Relaxed structures from a DFT study of a regular Si-Si bond near the interface of SiO2 on Si0.5Ge0.5(001) strained to Si

They can include metastable forms and reference structures, such as a clean host or a free molecule. Learned potentials proposed many of the starting structures, and made any amorphous part.

A reaction's end (ClGe44H7O69Si89), relaxed in r2SCAN:
210
Lattice="10.8886 0 0 0 10.8886 0 0.5626 0.159 30.5215" pbc="T T T"
O 2.877 8.153 0.131
O 8.392 2.664 0.248
Si 4.398 4.141 0.623
Si 1.702 7.081 0.58
Si 3.947 9.315 0.621
Si 1.325 1.23 0.696
Si 9.15 9.095 0.741
Si 7.294 1.538 0.751
Si 9.458 3.779 0.837
Si 7.511 7.343 0.754
Si 2.809 5.393 1.864
Ge 5.634 8.227 1.936
Ge 5.733 2.798 2.035
Si 8.325 5.492 1.992
Ge 0.153 8.229 1.958
Si 2.825 10.875 1.994
Si 8.294 10.818 2.105
Ge 0.124 2.632 2.166
Ge 4.236 1.385 3.348
Ge 4.221 6.762 3.299
Si 1.55 4.08 3.39
Ge 9.731 6.787 3.421
Si 1.508 9.55 3.422
Ge 9.639 1.261 3.547
Si 7.035 4.155 3.464
Si 6.899 9.55 3.474
Si 2.899 8.177 4.736
Si 2.911 2.765 4.78
Si 8.343 2.764 4.845
Ge 0.193 5.396 4.844
Ge 5.576 5.435 4.823
Si 8.329 8.192 4.785
Ge 0.168 10.811 4.919
Ge 5.556 10.899 4.857
Ge 1.573 1.384 6.215
Ge 6.988 1.394 6.237
Si 4.218 4.084 6.229
Si 9.688 4.067 6.248
Ge 1.594 6.815 6.205
Ge 6.999 6.824 6.213
Si 4.186 9.513 6.208
Si 9.64 9.485 6.261
Ge 5.613 2.776 7.646
Si 2.898 5.427 7.634
Si 8.328 5.411 7.61
Ge 0.179 8.171 7.631
Ge 5.607 8.216 7.625
Si 2.876 10.862 7.613
Si 8.323 10.87 7.63
Ge 0.191 2.751 7.657
Ge 4.207 1.371 9.012
Si 1.578 4.09 9.049
Si 7.015 4.096 9.048
Ge 9.676 6.771 9.022
Si 1.558 9.526 9.024
Si 6.988 9.553 9.037
Ge 9.668 1.355 9.053
Ge 4.239 6.808 9.052
Ge 11.066 5.396 10.447
Si 2.896 8.214 10.442
Si 8.332 8.174 10.389
Ge 0.194 10.851 10.441
Ge 5.595 10.901 10.423
Si 2.924 2.769 10.45
Si 8.337 2.76 10.462
Ge 5.638 5.416 10.465
Ge 1.605 1.357 11.84
Ge 1.58 6.786 11.841
Si 9.663 9.495 11.775
Si 4.232 9.575 11.833
Ge 6.936 1.416 11.864
Si 4.258 4.092 11.886
Si 9.691 4.081 11.871
Ge 7.031 6.819 11.861
Si 8.27 10.798 13.11
Ge 11.116 2.746 13.237
Ge 11.006 8.143 13.197
Ge 5.624 8.248 13.206
Si 2.953 5.449 13.278
Si 8.369 5.428 13.281
Si 2.967 10.924 13.292
Ge 5.581 2.789 13.392
Ge 9.55 1.326 14.452
Si 1.595 9.437 14.497
Si 1.648 4.06 14.644
Si 6.994 9.561 14.623
Si 7.032 4.171 14.739
Ge 9.71 6.776 14.74
Ge 4.27 6.926 14.681
Ge 4.263 1.352 14.882
Si 11.104 10.894 15.582
Si 8.368 2.691 15.991
Si 8.251 8.17 16.033
Ge 11.179 5.375 16.055
Ge 5.798 5.71 16.124
Si 2.837 8.263 16.087
Si 3.04 2.962 16.24
Ge 5.648 10.717 16.191
O 1.048 0.965 16.561
H 10.576 9.982 16.795
Si 10.076 3.659 17.241
Si 7.274 1.147 17.366
Si 4.21 4.604 17.368
Si 1.805 6.592 17.405
H 3.439 0.293 17.549
Si 9.216 9.586 17.529
Si 3.795 9.739 17.633
O 2.273 2.682 17.729
Si 0.772 2.047 17.752
Ge 6.909 7.18 17.774
O 3.057 5.653 17.905
O 8.454 10.959 17.891
H 9.626 4.089 18.573
O 6.76 1.988 18.675
O 4.978 3.971 18.652
O 0.97 7.059 18.718
O 9.854 8.873 18.822
Si 5.343 8.608 18.917
O 11.149 1.223 19.045
Si 6.282 3.366 19.381
O 7.503 4.442 19.424
Cl 2.404 9.612 19.355
Si 10.581 7.579 19.533
O 9.533 6.34 19.556
Si 7.944 5.995 19.68
O 6.012 9.851 19.791
O 4.854 7.514 20.06
Si 10.855 1.245 20.637
O 5.819 3.059 20.881
O 9.258 1.181 20.982
O 11 8.095 21.003
O 0.611 2.617 21.168
O 4.6 0.769 21.302
O 7.653 6.314 21.253
Si 5.618 10.408 21.27
O 0.601 10.802 21.31
O 3.216 2.962 21.505
Si 4.669 2.323 21.742
Si 4.557 7.665 21.651
O 1.556 4.968 21.894
Si 10.872 9.433 21.918
O 6.983 10.938 21.94
O 3.026 7.248 21.959
Si 8.556 0.259 22.134
Si 1.74 3.347 22.058
O 4.917 9.19 22.083
O 9.28 9.696 22.135
O 5.475 6.673 22.538
Si 6.966 6.094 22.707
Si 2.315 6.07 22.805
O 6.957 4.527 23.139
O 5.16 2.52 23.276
O 0.728 9.178 23.32
O 8.775 0.97 23.564
O 1.478 2.829 23.563
O 3.448 5.229 23.604
O 1.343 6.702 23.923
O 7.688 6.932 23.892
Si 6.174 3.477 24.103
H 1.949 3.23 24.301
Si 0.646 8.05 24.468
O 10.008 7.702 24.771
O 7.182 2.536 24.945
Si 8.098 1.202 25.004
Si 3.904 5.114 25.138
O 5.322 4.352 25.168
Si 8.57 7.187 25.222
O 7.211 10.781 25.414
O 2.735 4.203 25.807
O 4.034 6.571 25.815
O 1.339 8.588 25.808
O 9.311 1.447 26.044
O 8.715 5.784 26.036
O 7.952 8.338 26.191
O 5.438 8.829 26.195
H 2.813 10.582 26.328
Si 6.888 9.541 26.414
O 0.769 2.674 26.676
Si 4.548 7.659 26.9
Si 2.144 9.424 26.931
Si 2.048 3.557 27.116
Si 10.164 2.229 27.162
O 9.377 3.606 27.525
Si 8.985 5.184 27.514
O 3.261 8.4 27.551
O 3.148 2.619 27.834
O 5.317 4.16 27.919
O 6.926 10.168 27.917
O 5.426 6.84 28
O 1.65 4.773 28.093
O 1.115 9.957 28.066
O 5.411 1.46 28.247
O 10.208 6.036 28.191
O 10.361 1.178 28.387
O 7.625 5.363 28.364
Si 4.597 2.829 28.515
Si 6.036 5.46 28.595
Si 6.182 0.234 28.988
Si 0.606 5.539 29.052
Si 11.033 10.757 29.08
O 9.924 9.731 29.683
O 1.425 6.733 29.774
H 7.77 7.278 29.846
O 5.117 10.221 29.816
O 7.273 0.915 29.963
O 4.445 3.13 30.104
O 10.934 4.478 30.125
H 2.451 2.273 30.2
O 5.748 5.402 30.198
O 0.953 0.318 30.403

A reaction's end (ClGe44H7O69Si89), relaxed in r2SCAN:
210
Lattice="10.8886 0 0 0 10.8886 0 0.5626 0.159 30.5215" pbc="T T T"
O 2.87 8.146 0.134
O 8.387 2.656 0.25
Si 4.387 4.135 0.637
Si 1.696 7.075 0.587
Si 3.942 9.308 0.623
Si 1.32 1.224 0.704
Si 9.142 9.088 0.747
Si 7.288 1.532 0.756
Si 9.455 3.77 0.84
Si 7.505 7.336 0.76
Si 2.798 5.385 1.874
Ge 5.627 8.218 1.941
Ge 5.726 2.791 2.042
Si 8.32 5.484 1.993
Ge 0.145 8.222 1.963
Si 2.82 10.867 1.998
Si 8.285 10.811 2.111
Ge 0.115 2.622 2.174
Ge 4.212 6.754 3.304
Ge 4.227 1.379 3.354
Si 1.538 4.072 3.398
Ge 9.722 6.781 3.426
Si 1.5 9.544 3.427
Si 7.029 4.149 3.469
Si 6.888 9.543 3.479
Ge 9.629 1.253 3.554
Si 2.888 8.168 4.739
Si 2.9 2.757 4.786
Si 8.333 2.756 4.85
Ge 5.567 5.427 4.828
Si 8.318 8.185 4.79
Ge 0.181 5.389 4.851
Ge 0.157 10.802 4.926
Ge 5.545 10.891 4.864
Ge 1.563 1.376 6.222
Ge 6.976 1.387 6.242
Si 4.207 4.077 6.234
Ge 1.582 6.81 6.211
Ge 6.988 6.817 6.218
Si 4.172 9.503 6.212
Si 9.676 4.059 6.254
Si 9.625 9.477 6.268
Si 2.885 5.418 7.638
Si 8.316 5.403 7.614
Ge 0.165 8.165 7.638
Ge 5.595 8.21 7.629
Si 2.86 10.848 7.619
Si 8.306 10.861 7.639
Ge 0.177 2.741 7.662
Ge 5.601 2.768 7.652
Ge 4.199 1.353 9.011
Ge 9.666 6.761 9.026
Si 1.535 9.523 9.036
Si 6.968 9.546 9.049
Ge 9.653 1.345 9.059
Si 1.564 4.08 9.053
Si 7.003 4.09 9.052
Ge 4.223 6.805 9.053
Si 2.909 2.745 10.441
Si 2.875 8.205 10.446
Si 8.323 8.169 10.39
Ge 5.573 10.89 10.444
Si 8.326 2.754 10.465
Ge 5.625 5.416 10.462
Ge 11.052 5.384 10.454
Ge 11.059 10.846 10.461
Ge 1.563 6.779 11.847
Si 9.642 9.48 11.794
Ge 1.584 1.362 11.853
Ge 6.936 1.404 11.869
Si 4.244 4.073 11.859
Si 9.681 4.066 11.88
Ge 7.025 6.813 11.859
Si 4.188 9.571 11.85
Si 8.275 10.81 13.137
Ge 10.993 8.127 13.211
Ge 5.601 8.239 13.188
Ge 11.094 2.736 13.263
Si 2.933 5.408 13.253
Si 8.362 5.419 13.281
Si 2.891 10.893 13.32
Ge 5.583 2.802 13.367
Ge 9.632 1.253 14.497
Ge 4.281 6.851 14.624
Si 1.49 9.455 14.565
Si 6.985 9.525 14.607
Si 1.619 4.073 14.663
Si 7.037 4.158 14.741
Ge 9.675 6.777 14.749
Ge 4.203 1.398 14.821
Si 10.95 10.723 15.864
Si 8.405 2.675 15.955
Si 2.837 8.181 15.981
Ge 11.163 5.402 16.096
Ge 5.823 5.713 16.124
Si 8.284 8.22 16.058
Ge 5.721 10.883 16.082
Si 3.034 2.981 16.241
O 1.066 0.876 16.63
Si 10.098 3.629 17.243
Si 4.105 9.635 17.273
Si 9.44 9.745 17.341
Si 7.346 1.174 17.393
Si 4.234 4.609 17.364
Si 1.843 6.606 17.424
O 2.302 2.647 17.733
H 3.246 10.749 17.738
Si 0.798 2.01 17.754
Ge 6.967 7.186 17.772
O 3.078 5.648 17.926
O 8.435 10.935 17.902
O 5.011 3.979 18.648
H 9.641 4.023 18.587
O 6.794 2 18.693
O 9.994 8.944 18.662
O 1.114 7.201 18.761
Si 5.393 8.596 18.898
O 11.201 1.245 19.102
Si 6.316 3.385 19.382
O 7.541 4.454 19.439
O 9.601 6.398 19.467
Si 10.618 7.671 19.453
Si 8.018 6.008 19.654
O 5.967 9.895 19.761
O 4.896 7.524 20.055
Cl 2.582 9.591 20.053
H 2.992 10.756 20.433
Si 10.817 1.338 20.668
O 5.822 3.058 20.873
O 9.215 1.293 20.976
O 10.942 8.19 20.952
O 0.583 2.708 21.189
O 7.769 6.304 21.247
O 4.551 0.774 21.298
Si 5.628 10.438 21.254
O 0.517 10.909 21.406
O 3.204 2.967 21.498
Si 4.666 2.347 21.739
Si 4.639 7.672 21.655
O 6.949 0.182 21.9
O 1.598 5.024 21.896
Si 10.79 9.489 21.908
O 3.111 7.267 21.987
Si 8.524 0.341 22.11
Si 1.742 3.403 22.067
O 5.018 9.195 22.098
O 9.193 9.753 22.073
O 5.567 6.67 22.512
Si 7.058 6.085 22.691
Si 2.365 6.107 22.821
O 7.001 4.521 23.136
O 5.164 2.541 23.268
O 0.619 9.194 23.312
O 8.77 0.992 23.561
O 1.488 2.883 23.571
O 3.478 5.242 23.62
O 1.389 6.759 23.919
O 7.785 6.923 23.873
Si 6.194 3.486 24.1
H 1.968 3.27 24.311
Si 0.663 8.085 24.479
O 10.07 7.67 24.895
Si 8.098 1.201 25.009
O 7.177 2.53 24.951
O 5.349 4.363 25.168
Si 3.925 5.113 25.157
Si 8.598 7.173 25.249
O 7.216 10.775 25.407
O 2.755 4.191 25.811
O 4.041 6.565 25.839
O 1.42 8.69 25.752
O 9.315 1.441 26.044
O 8.686 5.766 26.06
O 7.947 8.333 26.184
O 5.436 8.828 26.201
Si 6.888 9.539 26.415
H 2.88 10.637 26.435
O 0.77 2.673 26.673
Si 4.554 7.659 26.918
Si 2.179 9.458 26.953
Si 2.049 3.554 27.119
Si 10.168 2.222 27.166
O 9.375 3.592 27.535
Si 8.976 5.167 27.535
O 3.264 8.396 27.567
O 3.142 2.615 27.845
O 5.302 4.163 27.927
O 6.925 10.171 27.913
O 5.44 6.843 28.013
O 1.644 4.776 28.084
O 1.106 9.94 28.069
O 10.198 6.026 28.202
O 5.407 1.458 28.252
O 10.367 1.169 28.386
O 7.62 5.336 28.393
Si 4.591 2.826 28.526
Si 6.03 5.455 28.612
Si 6.177 0.231 28.992
Si 0.602 5.53 29.058
Si 11.031 10.746 29.086
O 9.918 9.726 29.688
O 1.42 6.723 29.78
O 5.112 10.211 29.814
H 7.764 7.273 29.85
O 7.268 0.909 29.967
O 4.44 3.124 30.113
O 10.936 4.461 30.125
H 2.443 2.27 30.209
O 5.732 5.399 30.211
O 0.955 0.308 30.405

A reaction's end (ClGe44H7O69Si89), relaxed in r2SCAN:
210
Lattice="10.8886 0 0 0 10.8886 0 0.5626 0.159 30.5215" pbc="T T T"
O 2.89 8.186 0.126
O 8.4 2.694 0.251
Si 4.429 4.159 0.624
Si 1.718 7.112 0.579
Si 3.96 9.347 0.618
Si 1.34 1.267 0.693
Si 9.169 9.117 0.747
Si 7.311 1.562 0.758
Si 9.461 3.811 0.848
Si 7.527 7.37 0.756
Si 2.829 5.418 1.851
Ge 5.649 8.26 1.931
Si 2.839 0.02 1.989
Ge 5.752 2.821 2.045
Si 8.333 5.523 2.001
Ge 0.172 8.255 1.962
Si 8.314 10.844 2.107
Ge 0.137 2.666 2.163
Ge 4.247 1.414 3.35
Ge 4.233 6.793 3.287
Si 1.565 4.114 3.382
Ge 9.744 6.819 3.424
Si 1.524 9.585 3.418
Ge 9.651 1.298 3.541
Si 7.046 4.186 3.47
Si 6.912 9.581 3.473
Si 2.913 8.209 4.727
Si 2.923 2.799 4.775
Si 8.358 2.796 4.843
Ge 0.21 5.429 4.841
Ge 5.585 5.471 4.816
Si 8.343 8.226 4.785
Ge 5.569 0.041 4.858
Ge 0.182 10.852 4.905
Ge 1.582 1.42 6.207
Ge 7.004 1.427 6.233
Si 4.23 4.121 6.219
Si 9.702 4.102 6.243
Ge 1.608 6.853 6.2
Ge 7.008 6.856 6.205
Si 4.195 9.541 6.204
Si 9.657 9.533 6.247
Ge 0.202 2.787 7.65
Ge 5.629 2.816 7.632
Si 8.34 5.447 7.6
Si 2.913 5.463 7.626
Ge 0.198 8.229 7.613
Ge 5.62 8.248 7.62
Si 2.878 10.893 7.601
Si 8.341 10.904 7.626
Ge 4.217 1.404 8.978
Ge 9.681 1.394 9.05
Si 1.587 4.132 9.036
Si 7.027 4.133 9.041
Ge 4.252 6.842 9.048
Ge 9.681 6.841 8.982
Si 1.571 9.566 9.034
Si 7.003 9.583 9.029
Si 2.939 2.795 10.418
Ge 11.079 5.487 10.389
Si 8.339 8.205 10.39
Si 2.921 8.251 10.447
Ge 0.193 10.887 10.45
Ge 5.599 10.935 10.388
Si 8.347 2.798 10.455
Ge 5.655 5.455 10.462
Ge 1.634 1.394 11.821
Ge 6.928 1.433 11.837
Si 9.7 4.191 11.794
Ge 1.586 6.835 11.833
Si 9.653 9.53 11.785
Si 4.281 9.605 11.83
Si 4.266 4.115 11.855
Ge 7.046 6.845 11.88
Ge 0.262 2.89 13.102
Si 8.25 10.839 13.119
Si 2.971 5.476 13.242
Ge 11.03 8.204 13.199
Ge 5.66 8.283 13.246
Si 8.385 5.45 13.299
Si 2.991 10.928 13.271
Ge 5.599 2.826 13.36
Ge 9.599 1.488 14.232
Si 1.598 9.519 14.512
Si 1.66 4.102 14.599
Ge 9.72 6.836 14.731
Ge 4.281 6.914 14.671
Si 7.058 9.544 14.71
Ge 4.263 1.396 14.841
Si 7.042 4.157 14.755
Si 10.978 0.092 15.42
Si 8.414 2.635 15.942
Ge 0.302 5.415 16.004
H 9.89 10.137 15.992
Ge 5.811 5.702 16.135
Si 2.792 8.203 16.063
Si 3.023 2.976 16.193
Si 8.364 8.185 16.179
Ge 5.73 10.859 16.189
O 0.776 1.097 16.485
Si 10.034 3.745 17.176
Si 4.217 4.576 17.358
Si 4.104 9.583 17.393
Si 7.45 1.073 17.459
Si 1.781 6.545 17.464
Si 0.7 2.142 17.714
O 2.256 2.631 17.653
Ge 7.023 7.055 17.832
Si 9.418 9.46 17.804
O 3.053 5.607 17.936
Cl 0.613 9.692 17.983
O 8.561 10.851 18.026
H 3.285 10.608 18.103
H 9.474 4.225 18.436
O 5.016 3.873 18.596
O 6.852 1.917 18.724
O 0.912 6.956 18.787
Si 5.42 8.469 18.942
O 11.168 1.441 19.102
O 9.392 8.471 19.128
Si 6.278 3.274 19.403
O 7.493 4.331 19.558
Si 10.505 7.373 19.675
Si 7.991 5.861 19.769
O 9.617 6.022 19.814
O 5.984 9.764 19.808
O 4.775 7.449 20.069
Si 10.859 1.218 20.662
O 5.741 2.962 20.873
O 9.261 1.095 20.983
O 11.069 7.998 21.058
O 0.634 10.694 21.148
O 4.592 0.671 21.35
O 7.595 6.323 21.281
Si 5.622 10.319 21.297
O 0.561 2.506 21.404
O 3.172 2.852 21.584
Si 4.523 7.586 21.671
Si 4.638 2.232 21.784
Si 10.92 9.381 21.896
O 1.53 4.888 21.97
O 2.985 7.188 21.964
O 7 10.825 21.953
Si 8.57 0.185 22.146
O 4.899 9.107 22.098
Si 1.726 3.274 22.195
O 9.339 9.648 22.163
O 5.427 6.598 22.565
Si 6.936 6.061 22.735
Si 2.28 6.026 22.842
O 6.951 4.486 23.134
O 5.173 2.455 23.3
O 0.796 9.191 23.305
O 8.774 0.931 23.559
O 3.429 5.208 23.639
O 1.538 2.81 23.726
O 1.318 6.692 23.948
O 7.637 6.911 23.921
Si 6.179 3.438 24.11
H 2.007 3.265 24.433
Si 0.637 8.065 24.455
O 9.974 7.754 24.689
Si 8.126 1.191 25.009
O 7.205 2.52 24.952
O 5.327 4.322 25.167
Si 3.926 5.113 25.161
Si 8.573 7.195 25.209
O 7.243 10.776 25.437
O 4.087 6.578 25.807
O 1.291 8.585 25.822
O 2.757 4.229 25.861
O 9.354 1.459 26.025
O 8.774 5.795 26.014
O 7.964 8.327 26.206
O 5.454 8.849 26.218
H 2.805 10.565 26.285
Si 6.913 9.541 26.438
O 0.794 2.692 26.717
Si 4.562 7.672 26.905
Si 2.134 9.425 26.918
Si 10.181 2.243 27.164
Si 2.075 3.566 27.163
O 9.383 3.616 27.517
Si 9.015 5.199 27.499
O 3.253 8.396 27.529
O 3.183 2.618 27.853
O 5.343 4.179 27.919
O 6.961 10.169 27.938
O 5.43 6.859 28.018
O 1.132 9.982 28.062
O 5.458 1.478 28.235
O 1.691 4.775 28.151
O 10.244 6.046 28.17
O 7.649 5.401 28.335
O 10.356 1.188 28.388
Si 4.637 2.84 28.519
Si 6.062 5.481 28.594
Si 6.21 0.251 28.993
Si 0.624 5.565 29.065
Si 11.049 10.777 29.08
O 9.948 9.747 29.688
O 1.431 6.773 29.776
H 7.797 7.298 29.846
O 5.126 10.251 29.809
O 7.292 0.932 29.974
O 4.491 3.138 30.107
O 10.928 4.522 30.137
H 2.469 2.319 30.205
O 5.792 5.411 30.199
O 0.976 0.354 30.393

A reaction's end (ClGe44H7O69Si89), relaxed in HSE06:
210
Lattice="10.8886 0 0 0 10.8886 0 0.5626 0.159 30.5215" pbc="T T T"
O 2.878 8.14 0.152
O 8.383 2.658 0.271
Si 4.397 4.143 0.64
Si 1.706 7.069 0.6
Si 3.948 9.301 0.639
Si 1.329 1.207 0.71
Si 7.288 1.53 0.767
Si 7.519 7.334 0.78
Si 9.153 9.091 0.757
Si 9.454 3.767 0.857
Si 2.811 5.388 1.884
Ge 5.723 2.787 2.049
Si 8.323 5.48 2.013
Ge 0.15 8.217 1.972
Ge 5.635 8.212 1.952
Si 2.816 10.851 2.014
Si 8.287 10.809 2.118
Ge 0.124 2.613 2.176
Ge 4.218 6.754 3.316
Ge 4.223 1.374 3.36
Si 1.547 4.069 3.399
Ge 9.725 6.779 3.436
Si 1.501 9.534 3.442
Si 7.027 4.145 3.478
Si 6.893 9.541 3.486
Ge 9.632 1.25 3.559
Si 2.891 8.163 4.749
Si 2.901 2.755 4.791
Ge 5.568 5.423 4.837
Si 8.319 8.184 4.794
Si 8.334 2.754 4.852
Ge 0.187 5.383 4.853
Ge 0.156 10.797 4.932
Ge 5.545 10.889 4.867
Ge 1.563 1.373 6.225
Ge 6.978 1.383 6.244
Si 4.205 4.073 6.238
Ge 1.585 6.803 6.216
Ge 6.989 6.815 6.222
Si 4.171 9.502 6.215
Si 9.676 4.056 6.253
Si 9.621 9.474 6.273
Si 2.885 5.413 7.643
Si 8.318 5.398 7.613
Ge 0.164 8.16 7.636
Ge 5.594 8.208 7.63
Si 2.86 10.844 7.62
Si 8.304 10.857 7.641
Ge 0.174 2.738 7.662
Ge 5.601 2.765 7.651
Ge 4.197 1.351 9.009
Si 7.003 4.087 9.049
Ge 9.664 6.758 9.025
Si 1.534 9.52 9.033
Si 6.967 9.543 9.049
Ge 9.649 1.343 9.059
Si 1.562 4.076 9.052
Ge 4.221 6.804 9.054
Si 2.906 2.741 10.437
Si 2.869 8.205 10.443
Si 8.319 8.166 10.385
Ge 5.571 10.888 10.442
Si 8.321 2.752 10.463
Ge 5.625 5.413 10.457
Ge 11.05 5.382 10.451
Ge 11.057 10.842 10.456
Ge 1.582 1.357 11.846
Ge 1.559 6.778 11.845
Si 9.637 9.477 11.787
Si 4.18 9.571 11.844
Ge 6.932 1.403 11.869
Si 4.24 4.07 11.85
Si 9.675 4.065 11.873
Ge 7.022 6.811 11.854
Si 8.271 10.803 13.13
Ge 11.088 2.733 13.249
Si 2.932 5.404 13.243
Ge 10.986 8.129 13.207
Ge 5.592 8.237 13.177
Si 8.356 5.416 13.272
Si 2.886 10.889 13.314
Ge 5.573 2.8 13.363
Ge 9.63 1.25 14.485
Si 1.614 4.071 14.644
Ge 4.275 6.847 14.615
Si 1.488 9.456 14.562
Si 6.973 9.523 14.596
Si 7.029 4.158 14.728
Ge 9.663 6.777 14.739
Ge 4.192 1.394 14.816
Si 8.396 2.671 15.931
Si 10.943 10.72 15.856
Si 2.833 8.175 15.972
Si 8.262 8.214 16.047
Ge 11.158 5.399 16.07
Ge 5.819 5.713 16.116
Ge 5.711 10.877 16.076
Si 3.018 2.981 16.226
O 1.047 0.86 16.649
Si 10.085 3.631 17.212
Si 4.222 4.605 17.347
Si 4.096 9.626 17.271
Si 9.423 9.74 17.317
Si 7.341 1.175 17.374
Si 1.834 6.598 17.407
Si 0.782 2.018 17.744
O 2.283 2.651 17.71
H 3.231 10.735 17.729
Ge 6.955 7.183 17.771
O 3.07 5.644 17.907
O 8.431 10.936 17.875
H 9.619 4.04 18.547
O 5.007 3.973 18.623
O 9.979 8.93 18.627
O 6.794 2.008 18.667
O 1.097 7.196 18.735
Si 5.383 8.596 18.903
O 11.182 1.291 19.107
Si 6.307 3.384 19.364
O 7.529 4.455 19.43
Si 10.606 7.671 19.429
O 9.591 6.399 19.462
Si 8.012 6.003 19.654
O 5.959 9.893 19.761
O 4.898 7.526 20.062
Cl 2.603 9.595 20.054
H 3.011 10.751 20.455
Si 10.814 1.356 20.674
O 5.806 3.053 20.85
O 10.936 8.206 20.919
O 9.218 1.308 20.998
O 0.585 2.713 21.212
O 7.772 6.288 21.247
O 4.554 0.77 21.301
Si 5.63 10.436 21.253
O 0.518 10.913 21.379
O 3.202 2.96 21.513
Si 4.666 2.343 21.733
Si 4.648 7.675 21.661
O 6.955 0.175 21.889
O 1.607 5.023 21.913
Si 10.792 9.497 21.882
O 3.124 7.263 21.994
Si 8.526 0.342 22.113
Si 1.746 3.404 22.083
O 5.022 9.196 22.1
O 9.2 9.76 22.061
O 5.584 6.683 22.516
Si 7.068 6.087 22.695
Si 2.37 6.113 22.83
O 6.995 4.527 23.147
O 5.177 2.538 23.255
O 0.624 9.197 23.281
O 8.759 0.973 23.572
O 1.494 2.887 23.586
O 3.476 5.254 23.635
O 1.388 6.775 23.914
O 7.807 6.918 23.872
Si 6.191 3.483 24.099
H 1.96 3.281 24.328
Si 0.667 8.107 24.462
O 7.175 2.529 24.945
O 10.076 7.704 24.891
Si 8.095 1.202 25.017
O 5.334 4.339 25.169
Si 3.924 5.109 25.167
Si 8.614 7.188 25.247
O 7.212 10.784 25.433
O 1.431 8.728 25.721
O 2.744 4.203 25.823
O 4.06 6.557 25.848
O 9.315 1.456 26.041
O 8.722 5.787 26.062
O 7.947 8.342 26.176
O 5.441 8.824 26.22
Si 6.888 9.541 26.428
H 2.891 10.65 26.453
O 0.775 2.67 26.685
Si 4.554 7.655 26.927
Si 2.179 9.466 26.944
Si 2.049 3.555 27.129
Si 10.169 2.225 27.166
O 9.384 3.601 27.53
Si 8.989 5.177 27.535
O 3.253 8.391 27.551
O 3.153 2.624 27.846
O 5.323 4.158 27.936
O 6.917 10.17 27.927
O 5.427 6.838 28.029
O 1.638 4.763 28.104
O 1.095 9.935 28.053
O 10.207 6.025 28.217
O 5.402 1.458 28.279
O 10.361 1.161 28.376
O 7.626 5.355 28.375
Si 4.597 2.832 28.535
Si 6.039 5.455 28.615
Si 6.177 0.23 29.009
Si 0.604 5.524 29.076
Si 11.032 10.744 29.078
O 9.928 9.728 29.7
O 1.434 6.707 29.798
O 5.12 10.214 29.839
H 7.785 7.257 29.873
O 7.268 0.909 29.98
O 4.431 3.147 30.115
O 10.928 4.47 30.146
H 2.492 2.249 30.237
O 5.756 5.394 30.215
O 0.969 0.314 30.383
